Computed values

[r2SCAN] Fe13Si3 (Pm-3m): computed band-gap energy = 0.0 eV